DFT results

According to r2SCAN+rVV10, the reaction O-H* + SiHMe3 → O-SiMe3* + H2 (first ligand exchange) on hydroxylated Al₂O₃(0001) of the α phase, with 15.3 bridging OH groups per nm² (1.37 nm² cell) (remark: charges from the smooth valence density) has a transition-state Bader charge of the reacting silicon atom of 2.84 e. According to r2SCAN+rVV10, the reaction N-SiHCl2* + NH2 → N-SiHCl(NH2)* + Cl (ligand's substitution by a radical; following N-H* + SiHCl3 → N-SiHCl2* + HCl; the grafted Si is bonded to one NH of the surface) on β-Si₃N₄(0001) with 6.0 surface NH₂ and 6.0 surface NH species per square nanometre (1.50 nm² cell) has a transition-state Bader charge of the reacting Si atom of 3.02 e, a transition-state Bader charge of the reacting Cl atom of -0.79 e and a transition-state Bader charge of the reacting N atom of -0.84 e.